r2SCAN run on Mn replacing Ni at the Σ9 (221) symmetric tilt boundary about [1-10] in CsCl-type NiAl, solute on the Ni site 2.8 Å away from the interface plane, boundary area of 0.74 nm² per solute atom (remark: not checked against measurements) finished: segregation energy E_seg (zero: solute substituting in bulk NiAl, negative: bound) = -0.17 eV